transition-state theory on r2SCAN+rVV10 predicts that the reaction Si-N + HCl → Si-Cl + H-N of one molecule with one Si-N bond in Si-rich a-SiN:H with 13 at.% H (Si52N56H16 model) (at one 1.71 Å bond picked as typical, with the attacked Si bonded to 4 N, and the leaving N to 3 Si at angles of 105° and 117° to the bond) (remark: not checked against measurements; the glass is a bond-switching model; the attacked bond doesn't fully break; no tunnelling or back reaction) has a log₁₀ A (pre-exponential factor A in s⁻¹, with zero-point correction, 25 °C) of 13.1, a log₁₀ of the elementary-step rate constant in s⁻¹ once the molecule has reached the bond, at 400 °C of -4.8, a log10 of the rate in s⁻¹, normalized per bond, at the equilibrium gas loading for 1 bar and 400 °C of -11.8, a log₁₀ A (pre-exponential factor A in s⁻¹, with zero-point correction, 400 °C) of 12.6, a log₁₀ of the elementary-step rate constant in s⁻¹ once the molecule has reached the bond, at 900 °C of 2.5 and a log10 of the rate in s⁻¹, normalized per bond, at the equilibrium gas loading for 1 bar and 900 °C of -4.5.

transition-state theory on r2SCAN+rVV10 gives the reaction Si-N + H2S → Si-SH + H-N of one molecule with one Si-N bond in amorphous SiOCN (hydrogen content 11 at.%, cell composition Si40O40N18C10H14) (at one 1.81 Å bond picked as typical, with the attacked Si bonded to 2 O and 2 N, and the leaving N to 3 Si at angles of 106° and 127° to the bond) (remark: not checked against measurements; the glass is a bond-switching model; no tunnelling or back reaction) a log₁₀ A (pre-exponential factor A in s⁻¹, with zero-point correction, 25 °C) of 12.5, a log₁₀ of the elementary-step rate constant in s⁻¹ once the molecule has reached the bond, at 400 °C of -6.5, a log10 of the rate in s⁻¹, normalized per bond, at the equilibrium gas loading for 1 bar and 400 °C of -11.2, a log₁₀ A (pre-exponential factor A in s⁻¹, with zero-point correction, 400 °C) of 11.9, a log₁₀ of the elementary-step rate constant in s⁻¹ once the molecule has reached the bond, at 900 °C of 1.1 and a log10 of the rate in s⁻¹, normalized per bond, at the equilibrium gas loading for 1 bar and 900 °C of -4.3.

transition-state theory on r2SCAN+rVV10 gives the reaction Si-CH3 + HBr → Si-Br + CH4 of one molecule with one Si-CH3 bond in porous OSG low-k dielectric (SiCOH) with Si:CH3 = 3:2 (represented by Si27C18O45H54) (at one 1.84 Å bond picked for a low product, with the attacked Si bonded to 3 O and 1 C, and the leaving C to 3 H and 1 Si at angles of 110°, 111° and 111° to the bond) (remark: not checked against measurements; the glass is a bond-switching model; no tunnelling or back reaction) a log₁₀ A (pre-exponential factor A in s⁻¹, with zero-point correction, 900 °C) of 11.7.

transition-state theory on r2SCAN+rVV10 gives the reaction B-N + H2S → B-SH + H-N of one molecule with one B-N bond in non-crystalline sp² BN (at one 1.41 Å bond picked for a low transition state, with the attacked B bonded to 3 N, and the leaving N to 3 B at angles of 112° and 123° to the bond) (remark: not checked against measurements; the glass is a bond-switching model; other bonds change too; the highest of 2 saddles; rough, as the saddle's unstable mode wasn't resolved; the attacked bond doesn't fully break; no tunnelling or back reaction) a log₁₀ A (pre-exponential factor A in s⁻¹, with zero-point correction, 25 °C) of 9.7, a log₁₀ of the elementary-step rate constant in s⁻¹ once the molecule has reached the bond, at 400 °C of 4.7, a log10 of the rate in s⁻¹, normalized per bond, at the equilibrium gas loading for 1 bar and 400 °C of 0.8, a log₁₀ A (pre-exponential factor A in s⁻¹, with zero-point correction, 400 °C) of 10.3, a log₁₀ of the elementary-step rate constant in s⁻¹ once the molecule has reached the bond, at 900 °C of 7.3 and a log10 of the rate in s⁻¹, normalized per bond, at the equilibrium gas loading for 1 bar and 900 °C of 2.3.

transition-state theory on r2SCAN+rVV10 predicts that the reaction B-O + HCl → B-Cl + H-O of one molecule with one B-O bond in boron-doped amorphous silica (4 B per 15 Si, Si30B8O72 supercell) (at one 1.36 Å bond picked as typical, with the attacked B bonded to 3 O, and the leaving O to 1 B and 1 Si at an angle of 149° to the bond) (remark: not checked against measurements; the glass is a bond-switching model; the attacked bond doesn't fully break; no tunnelling or back reaction) has a log₁₀ A (pre-exponential factor A in s⁻¹, with zero-point correction, 25 °C) of 12.7, a log₁₀ of the elementary-step rate constant in s⁻¹ once the molecule has reached the bond, at 400 °C of 4.0, a log10 of the rate in s⁻¹, normalized per bond, at the equilibrium gas loading for 1 bar and 400 °C of -1.2, a log₁₀ A (pre-exponential factor A in s⁻¹, with zero-point correction, 400 °C) of 12.3, a log₁₀ of the elementary-step rate constant in s⁻¹ once the molecule has reached the bond, at 900 °C of 7.4 and a log10 of the rate in s⁻¹, normalized per bond, at the equilibrium gas loading for 1 bar and 900 °C of 1.6.

transition-state theory on r2SCAN+rVV10 gives the reaction Zn-O + CH3OH → Zn-OCH3 + H-O of one molecule with one Zn-O bond in non-crystalline InGaZnO4 (at one 1.99 Å bond picked as typical, with the attacked Zn bonded to 5 O, and the leaving O to 3 Zn and 1 Ga at angles of 101°, 105° and 132° to the bond) (remark: not checked against measurements; a learned potential made the glass; other bonds change too; a higher saddle may lie on the way; no tunnelling or back reaction) a log₁₀ A (pre-exponential factor A in s⁻¹, with zero-point correction, 25 °C) of 12.7, a log₁₀ A (pre-exponential factor A in s⁻¹, with zero-point correction, 400 °C) of 12.9 and a log₁₀ A (pre-exponential factor A in s⁻¹, with zero-point correction, 900 °C) of 13.0.

transition-state theory on r2SCAN+rVV10 gives the reaction Ge-Se + H2 → Ge-H + H-Se of one molecule with one Ge-Se bond in non-crystalline GeSe (at one 2.4 Å bond picked as typical, with the attacked Ge bonded to 2 Se and 2 Ge, and the leaving Se to 2 Ge at an angle of 96° to the bond) (remark: not checked against measurements; a learned potential made the glass; no tunnelling or back reaction) a log₁₀ A (pre-exponential factor A in s⁻¹, with zero-point correction, 25 °C) of 13.0, a log₁₀ of the elementary-step rate constant in s⁻¹ once the molecule has reached the bond, at 400 °C of -3.1, a log10 of the rate in s⁻¹, normalized per bond, at the equilibrium gas loading for 1 bar and 400 °C of -8.7, a log₁₀ A (pre-exponential factor A in s⁻¹, with zero-point correction, 400 °C) of 12.2, a log₁₀ of the elementary-step rate constant in s⁻¹ once the molecule has reached the bond, at 900 °C of 3.1 and a log10 of the rate in s⁻¹, normalized per bond, at the equilibrium gas loading for 1 bar and 900 °C of -2.0.

transition-state theory on r2SCAN+rVV10 gives the reaction P=O + H2 → P(H)-OH of one molecule with one P=O bond in amorphous phosphosilicate with a 1:8 phosphorus-to-silicon atom ratio (represented by Si32P4O74) (at one 1.45 Å bond picked for a low transition state, with the attacked P bonded to 4 O, and the double bond's O to 1 P) (remark: not checked against measurements; the glass is a bond-switching model; other bonds change too; the highest of 2 saddles; a higher saddle may lie on the way; no tunnelling or back reaction) a log₁₀ A (pre-exponential factor A in s⁻¹, with zero-point correction, 900 °C) of 11.3.